Computed values

LAK on r2SCAN geometries gives an O atom (bonded to 2 In, 1 Ga and 1 Zn; 3.15 Å from the defect) at an O vacancy holding two H (charge +2; as one H on metal and a hydroxyl; the missing O was bonded to 3 In and 1 Ga; nearest metals In at 2.1 Å, In at 2.2 Å, Ga at 2.3 Å, In at 2.4 Å and Ga at 3.4 Å) in amorphous form of InGaZnO4 (remark: such values missed their lab check; a learned potential made the glass) a ¹⁷O quadrupolar coupling constant C_Q of -1.36 MHz.
LAK on r2SCAN geometries gives an O atom (bonded to 2 Ga; to 3 Ga without the defect; 3.10 Å from the defect) at an O vacancy (charge +2; the missing O was bonded to 2 Ga and 1 Zn; nearest metals Zn at 2.1 Å, Ga at 2.7 Å, Ga at 2.9 Å, Ga at 3.3 Å and Ga at 3.3 Å) in amorphous In-Ga-Zn-O (In:Ga:Zn = 1:2:1) (remark: such values missed their lab check; a learned potential made the glass; includes a lasting rearrangement of the glass) a ¹⁷O quadrupolar coupling constant C_Q of -4.21 MHz.
HSE06 on r2SCAN geometries gives an O atom (bonded to 1 In, 1 Ga and 1 Zn at 1.82 to 2.06 Å) in amorphous In-Ga-Zn oxide (In:Ga:Zn = 2:1:2) (defect-free, quenched sample 1) (remark: such values missed their lab check; a learned potential made the glass; the sign means little, as η is near 1) a ¹⁷O quadrupolar coupling constant C_Q of 5.30 MHz.
r2SCAN meta-GGA predicts that an O atom (bonded to 1 Ga and 3 Zn; 3.66 Å from the defect) at interstitial H (charge -1; as H on metal; nearest metals Zn at 1.6 Å, Zn at 1.6 Å, Zn at 2.6 Å, Zn at 2.8 Å and Zn at 3.5 Å) in amorphous ternary oxide containing gallium and zinc in a mole ratio of 1 to 2 (remark: such values missed their lab check; a learned potential made the glass; usually not the lowest form at this charge; includes a lasting rearrangement of the glass) has a ¹⁷O quadrupolar coupling constant C_Q of -1.88 MHz and an electric field gradient asymmetry parameter of 0.77.
r2SCAN meta-GGA predicts that an O atom (bonded to 2 In and 1 Zn; 3.81 Å from the defect) at interstitial H (charge -1; as a hydroxyl; nearest metals Ga at 2.4 Å, Zn at 2.6 Å, Ga at 2.6 Å, Ga at 2.6 Å and In at 2.9 Å) in amorphous In-Ga-Zn oxide (In:Ga:Zn = 2:1:1) (remark: such values missed their lab check; a learned potential made the glass; the structure isn't a minimum in HSE06; metals trap two of the electrons, and in HSE06 such forms are almost never as stable as charge +1; includes a lasting rearrangement of the glass) has a ¹⁷O quadrupolar coupling constant C_Q of 5.18 MHz and an electric field gradient asymmetry parameter of 0.62.
r2SCAN meta-GGA gives an O atom (bonded to 4 Zn; 3.56 Å from the defect) at an O vacancy holding two H (charge +2; as one H on metal and a hydroxyl; the missing O was bonded to 1 Ga and 3 Zn; nearest metals Ga at 1.7 Å, Zn at 2.0 Å, Zn at 2.1 Å, Zn at 2.4 Å and Ga at 3.3 Å) in amorphous In-Ga-Zn-O (In:Ga:Zn = 1:3:6) (remark: such values missed their lab check; a learned potential made the glass; includes a lasting rearrangement of the glass) a ¹⁷O quadrupolar coupling constant C_Q of 1.82 MHz and an electric field gradient asymmetry parameter of 0.57.
r2SCAN meta-GGA gives an O atom (bonded to 3 In and 1 Zn; 3.00 Å from the defect) at an O vacancy holding one H (charge +1; as H on metal; the missing O was bonded to 2 In and 2 Ga; nearest metals In at 2.0 Å, Ga at 2.3 Å, In at 2.3 Å, Ga at 2.4 Å and In at 2.9 Å) in amorphous In-Ga-Zn-O (In:Ga:Zn = 3:2:1) (remark: such values missed their lab check; a learned potential made the glass) a ¹⁷O quadrupolar coupling constant C_Q of -2.62 MHz and an electric field gradient asymmetry parameter of 0.49.
r2SCAN meta-GGA predicts that an O atom (bonded to 1 In and 2 Ga; 3.98 Å from the defect) at an O vacancy (charge 0; the missing O was bonded to 1 In and 3 Ga; nearest metals Ga at 1.3 Å, In at 2.2 Å, Ga at 2.4 Å, Ga at 3.0 Å and In at 3.5 Å) in amorphous ternary oxide containing indium and gallium in a mole ratio of 1 to 5 (remark: such values missed their lab check; a learned potential made the glass) has a ¹⁷O quadrupolar coupling constant C_Q of 5.43 MHz and an electric field gradient asymmetry parameter of 0.32.
r2SCAN meta-GGA gives an O atom (bonded to 3 Ga; 3.73 Å from the defect) at interstitial H (charge +1; as a hydroxyl; nearest metals Ga at 2.5 Å, Ga at 2.5 Å, Zn at 2.5 Å, Zn at 2.5 Å and Ga at 2.6 Å) in amorphous ternary oxide containing gallium and zinc in a mole ratio of 5 to 1 (remark: such values missed their lab check; a learned potential made the glass; includes a lasting rearrangement of the glass) a ¹⁷O quadrupolar coupling constant C_Q of 5.26 MHz and an electric field gradient asymmetry parameter of 0.29.
LAK on r2SCAN geometries gives an O atom (bonded to 3 Ga; 3.93 Å from the defect) at interstitial H (charge +1; as a hydroxyl; nearest metals Ga at 2.3 Å, Ga at 2.4 Å, Ga at 2.4 Å, Ga at 2.8 Å and Ga at 3.0 Å) in amorphous form of Ga2O3 (remark: such values missed their lab check; a learned potential made the glass) a ¹⁷O quadrupolar coupling constant C_Q of 6.41 MHz.
HSE06 on r2SCAN geometries predicts that an O atom (bonded to 3 In and 1 Zn; 2.23 Å from the defect) at an O vacancy holding two H (charge 0; as two H on metals; the missing O was bonded to 3 In and 1 Zn; nearest metals In at 2.1 Å, Zn at 2.3 Å, In at 2.5 Å, In at 2.6 Å and Zn at 3.4 Å) in amorphous In-Ga-Zn-O (In:Ga:Zn = 1:1:2) (remark: such values missed their lab check; a learned potential made the glass; includes a lasting rearrangement of the glass) has a ¹⁷O quadrupolar coupling constant C_Q of 2.46 MHz.
r2SCAN with semicore states predicts that an O atom (bonded to 3 Zn at 1.85 to 1.93 Å) in amorphous In-Ga-Zn-O (In:Ga:Zn = 2:2:1) (defect-free, melt-quenched sample 3) (remark: such values missed their lab check; a learned potential made the glass) has a ¹⁷O quadrupolar coupling constant C_Q of -4.68 MHz.
HSE06 on r2SCAN geometries predicts that an O atom (bonded to 3 In; 3.85 Å from the defect) at interstitial H (charge +1; as a hydroxyl; nearest metals In at 2.5 Å, In at 2.7 Å, In at 2.8 Å, In at 2.8 Å and In at 2.9 Å) in amorphous ternary oxide containing indium and zinc in a mole ratio of 5 to 1 (remark: such values missed their lab check; a learned potential made the glass) has a ¹⁷O quadrupolar coupling constant C_Q of 5.41 MHz.
LAK on r2SCAN geometries predicts that an O atom (bonded to 3 In; to 4 In without the defect; 3.07 Å from the defect) at an O vacancy holding one H (charge -1; as H on metal; the missing O was bonded to 3 In; nearest metals In at 2.1 Å, In at 2.4 Å, In at 2.5 Å, In at 3.2 Å and In at 3.6 Å) in amorphous In2O3 (remark: such values missed their lab check; a learned potential made the glass; it may ionize in a larger cell; metals trap two of the electrons, and in HSE06 such forms are almost never as stable as charge +1; includes a lasting rearrangement of the glass) has a ¹⁷O quadrupolar coupling constant C_Q of 5.08 MHz.
r2SCAN meta-GGA gives an O atom (bonded to 1 In, 1 Ga and 2 Zn; 2.99 Å from the defect) at an O vacancy (charge 0; the missing O was bonded to 2 In and 2 Zn; nearest metals Zn at 1.7 Å, In at 2.0 Å, Zn at 2.3 Å, In at 2.5 Å and In at 3.2 Å) in amorphous In-Ga-Zn-O (In:Ga:Zn = 3:1:2) (remark: such values missed their lab check; a learned potential made the glass; it may ionize in a larger cell) a ¹⁷O quadrupolar coupling constant C_Q of -3.08 MHz and an electric field gradient asymmetry parameter of 0.76.
r2SCAN meta-GGA predicts that an O atom (bonded to 3 In and 1 Ga; 2.48 Å from the defect) at interstitial H (charge -1; as a hydroxyl; nearest metals In at 2.5 Å, Ga at 2.5 Å, In at 2.6 Å, In at 2.6 Å and In at 2.9 Å) in amorphous ternary oxide containing indium and gallium in a mole ratio of 2 to 1 (remark: such values missed their lab check; a learned potential made the glass; it may ionize in a larger cell; metals trap two of the electrons, and in HSE06 such forms are almost never as stable as charge +1; includes a lasting rearrangement of the glass) has a ¹⁷O quadrupolar coupling constant C_Q of 2.46 MHz and an electric field gradient asymmetry parameter of 0.53.
r2SCAN meta-GGA predicts that an O atom (bonded to 2 In and 2 Zn; 2.80 Å from the defect) at an O vacancy holding one H (charge -1; as H on metal; the missing O was bonded to 1 In and 3 Zn; nearest metals Zn at 1.5 Å, Zn at 2.0 Å, Zn at 2.1 Å, In at 2.1 Å and In at 3.5 Å) in amorphous ternary oxide containing indium and zinc in a mole ratio of 1 to 3 (remark: such values missed their lab check; a learned potential made the glass; it may ionize in a larger cell; metals trap two of the electrons, and in HSE06 such forms are almost never as stable as charge +1) has a ¹⁷O quadrupolar coupling constant C_Q of 4.08 MHz and an electric field gradient asymmetry parameter of 0.48.
HSE06 on r2SCAN geometries predicts that an O atom (bonded to 1 Ga and 3 Zn; 2.90 Å from the defect) at interstitial H (charge +1; as a hydroxyl; nearest metals Zn at 2.4 Å, In at 2.4 Å, Zn at 2.5 Å, Zn at 2.7 Å and Zn at 2.7 Å) in amorphous In-Ga-Zn-O (In:Ga:Zn = 1:3:2) (remark: such values missed their lab check; a learned potential made the glass) has a ¹⁷O quadrupolar coupling constant C_Q of -3.19 MHz.
r2SCAN with semicore states predicts that an O atom (bonded to 2 In and 1 Ga at 1.83 to 2.12 Å) in amorphous ternary oxide containing indium and gallium in a mole ratio of 1 to 1 (defect-free, melt-quenched sample 1) (remark: such values missed their lab check; a learned potential made the glass) has a ¹⁷O quadrupolar coupling constant C_Q of 6.07 MHz.
LAK on r2SCAN geometries predicts that an O atom (bonded to 2 In and 1 Ga at 1.83 to 2.19 Å) in amorphous In-Ga-Zn-O (In:Ga:Zn = 5:1:6) (defect-free, melt-quenched sample 2) (remark: such values missed their lab check; a learned potential made the glass) has a ¹⁷O quadrupolar coupling constant C_Q of 4.32 MHz.
r2SCAN meta-GGA gives an O atom (bonded to 1 In and 2 Ga at 1.85 to 2.17 Å) in amorphous In-Ga-Zn-O (In:Ga:Zn = 2:3:1) (defect-free, melt-quenched sample 2) (remark: such values missed their lab check; a learned potential made the glass) a ¹⁷O quadrupolar coupling constant C_Q of 5.35 MHz and an electric field gradient asymmetry parameter of 0.40.
r2SCAN meta-GGA predicts that an O atom (bonded to 3 Ga at 1.81 to 1.94 Å) in amorphous In-Ga-Zn-O (In:Ga:Zn = 1:4:1) (defect-free, melt-quenched sample 2) (remark: such values missed their lab check; a learned potential made the glass) has a ¹⁷O quadrupolar coupling constant C_Q of 3.64 MHz and an electric field gradient asymmetry parameter of 0.38.
HSE06 on r2SCAN geometries gives an O atom (bonded to 3 In and 1 Ga; 3.45 Å from the defect) at interstitial H (charge -1; as H on metal; nearest metals In at 1.8 Å, In at 2.0 Å, Ga at 2.8 Å, In at 3.0 Å and Ga at 3.7 Å) in amorphous ternary oxide containing indium and gallium in a mole ratio of 3 to 1 (remark: such values missed their lab check; a learned potential made the glass; usually not the lowest form at this charge) a ¹⁷O quadrupolar coupling constant C_Q of -3.20 MHz.
LAK on r2SCAN geometries predicts that an O atom (bonded to 2 In and 2 Ga; 2.77 Å from the defect) at interstitial H (charge -1; as H on metal; nearest metals Zn at 1.7 Å, In at 1.9 Å, In at 3.0 Å, In at 3.3 Å and Ga at 3.4 Å) in amorphous In-Ga-Zn oxide (In:Ga:Zn = 3:1:1) (remark: such values missed their lab check; a learned potential made the glass; usually not the lowest form at this charge) has a ¹⁷O quadrupolar coupling constant C_Q of 3.09 MHz.